DFT results

DFT (r2SCAN) gives Ba₇As₃ in P6₃mc, No. 186 a shear modulus G of 11 GPa and a Young modulus of 28 GPa.